Calculated properties

At the r2SCAN+D3(BJ) level, a neutral gallium vacancy (V_Ga) (5-fold site) in CaPtPdGa2 (space group P4/nmm) (vs. pure elements, 30 atoms/cell) shows a defect formation energy of 2.00 eV. According to LAK, a neutral sulfur vacancy (V_S) (site 4 of 5) in Pb3Cd3S5Se (space group P1) (vs. pure elements, 24 atoms/cell) (remark: doubtful: it includes the strain energy of another functional's geometry) has a defect formation energy of 2.46 eV. At the BLYP level, a neutral Ti vacancy (site 3 of 3) in Ti4VO8 (space group C2/m) (26-atom cell, from the pure elements) (remark: doubtful: it includes the strain energy of another functional's geometry) shows a defect formation energy of 2.98 eV. According to rev-vdW-DF2, a neutral Rh-on-Pd antisite in Sc4Rh2PdZn (space group R-3m) (32-atom cell, from the pure elements) (remark: doubtful: it includes the strain energy of another functional's geometry) has a defect formation energy of -0.25 eV. At the PET-OMat-S (machine-learned potential) level, a neutral niobium vacancy (V_Nb) in MgNbGa2 (space group P4/mmm) (vs. pure elements, 32 atoms/cell) shows a defect formation energy of -0.04 eV. According to DFT-PBEsol, a neutral titanium vacancy (V_Ti) in Ti2NbGe2 (space group P4/mbm) (vs. pure elements, 40 atoms/cell) has a defect formation energy of 3.24 eV. According to DFT (r2SCAN), a neutral platinum vacancy (V_Pt) (site 2 of 3) in Pt3PdNi7 (space group P1) (vs. pure elements, 33 atoms/cell) has a defect formation energy of 1.65 eV. At the DFT-PBEsol level, a neutral aluminum-on-phosphorus antisite defect (Al_P) in ordered AlP0.25As0.75 (space group Pm) (vs. pure elements, 32 atoms/cell) shows a defect formation energy of 4.16 eV. According to DFT (LDA), a neutral Mg vacancy (next to 10 Mg and 2 Sn) in Mg14NiSn (space group P-6m2) (32-atom cell, from the pure elements) (remark: doubtful: it includes the strain energy of another functional's geometry) has a defect formation energy of 0.96 eV. According to HSE06+D3(BJ), a neutral Zr-on-At antisite in ZrVAt6 (space group P-31m) (24-atom cell, from the pure elements) (remark: doubtful: it includes the strain energy of another functional's geometry) has a defect formation energy of 4.45 eV. At the PET-OMat-S (machine-learned potential) level, a neutral Si vacancy (3-fold site) in Si5C3 (space group I-42m) (40-atom cell, C-rich) (remark: doubtful: a label or description may not fit the structure that was computed) shows a defect formation energy of 2.37 eV. At the PET-OMat-S (machine-learned potential) level, a neutral molybdenum-on-manganese antisite defect (Mo_Mn) in V2MoMn (space group P4/mmm) (vs. pure elements, 32 atoms/cell) shows a defect formation energy of 0.33 eV. At the DFT-PBEsol level, a neutral Nb vacancy in TaNb2Mo2Si10 (space group Fmmm) (45-atom cell, from the pure elements) shows a defect formation energy of 4.43 eV. At the MS-B86bl level, a neutral interstitial boron atom (B_i) in YCuSi (space group Pmmm) (vs. pure elements, 24 atoms/cell) (remark: doubtful: it includes the strain energy of another functional's geometry) shows a defect formation energy of 1.38 eV. At the DFT-PBEsol level, a neutral gold vacancy (V_Au) in SrPd3Au2 (space group P6/mmm) (vs. pure elements, 36 atoms/cell) shows a defect formation energy of 1.43 eV. According to MACE-MPA-0 (machine-learned potential), a neutral indium vacancy (V_In) in Zr4InGeN2 (space group P-6m2) (vs. pure elements, 32 atoms/cell) has a defect formation energy of 1.88 eV. According to SevenNet-l3i5 (machine-learned potential), a neutral oxygen vacancy (V_O) (site 3 of 4) in α-copper pyroarsenate (vs. pure elements, 44 atoms/cell) (remark: not the ground state) has a defect formation energy of 1.25 eV. According to PET-MAD-S 1.6 (machine-learned potential), a neutral indium vacancy (V_In) (site 3 of 3) in Sc3In5 (space group Cmmm) (32-atom simulation cell, In-rich chemical potentials) has a defect formation energy of 1.69 eV. According to DFT-PBEsol, a neutral thallium interstitial (Tl_i) in BaTlO6I (space group P312) (vs. pure elements, 27 atoms/cell) has a defect formation energy of 1.50 eV. At the MS-PBEl level, a neutral arsenic vacancy (V_As) (site 3 of 7) in InGa4Al2As7 (space group R3m) (vs. pure elements, 42 atoms/cell) (remark: doubtful: it includes the strain energy of another functional's geometry) shows a defect formation energy of 4.12 eV. At the DFT (LDA) level, a neutral Ge vacancy (site 2 of 3) in SnGe3S2Se2 (space group R3m) (32-atom cell, from the pure elements) (remark: doubtful: it includes the strain energy of another functional's geometry) shows a defect formation energy of 0.68 eV. At the DFT-PBEsol level, a neutral bismuth vacancy (V_Bi) in InSnBi (space group P3m1) (vs. pure elements, 27 atoms/cell) shows a defect formation energy of 0.14 eV. At the DFT (r2SCAN) level, a neutral C interstitial in Sc3Se (space group P1) (32-atom cell, Sc-rich) shows a defect formation energy of -0.62 eV. At the DFT (r2SCAN) level, a neutral bismuth-on-tellurium antisite defect (Bi_Te) in La4BiAs2Te (space group P2/m) (vs. pure elements, 32 atoms/cell) shows a defect formation energy of 1.40 eV. At the DFT (LDA) level, a neutral Ti vacancy in BaCa2Ti2H14 (space group I4/mmm) (38-atom cell, from the pure elements) (remark: doubtful: it includes the strain energy of another functional's geometry) shows a defect formation energy of 5.67 eV. According to r2SCAN+D3(BJ), a neutral vanadium vacancy (Vac_V) in VPd5Au2 (space group I4/mmm) (vs. pure elements, 32 atoms/cell) (remark: doubtful: it includes the strain energy of another functional's geometry) has a defect formation energy of 2.26 eV. At the MACE-MPA-0 (machine-learned potential) level, a neutral lanthanum-on-calcium antisite defect (La_Ca) (next to 12 Ca) in Ca3La2 (space group R-3m) (35-atom simulation cell, Ca-rich chemical potentials) shows a defect formation energy of 0.27 eV. According to PET-MAD-S 1.6 (machine-learned potential), a neutral Zn vacancy (site 1 of 2) in MgAgZn2 (space group I-4m2) (32-atom cell, from the pure elements) has a defect formation energy of 0.69 eV. According to DFT (r2SCAN), a neutral oxygen vacancy (V_O) (1-fold site) in nickel perrhenate (NiRe2O8) (space group P-3m1) (vs. pure elements, 33 atoms/cell) (remark: doubtful: it includes the strain energy of another functional's geometry) has a defect formation energy of 3.79 eV. At the MACE-MPA-0 (machine-learned potential) level, a neutral beryllium-on-zinc antisite defect (Be_Zn) (site 2 of 3) in Be2Zn3Se5 (space group R3m) (vs. pure elements, 40 atoms/cell) shows a defect formation energy of -0.17 eV. At the r2SCAN+SOC level, a neutral indium vacancy (V_In) in Ti3Rh2In3 (space group P-62m) (vs. pure elements, 24 atoms/cell) (remark: doubtful: it includes the strain energy of another functional's geometry) shows a defect formation energy of 2.10 eV. At the hybrid DFT (HSE06) level, a neutral potassium interstitial (K_i) in KCuTe (space group P-6m2) (vs. pure elements, 24 atoms/cell) (remark: doubtful: it includes the strain energy of another functional's geometry) shows a defect formation energy of 2.13 eV.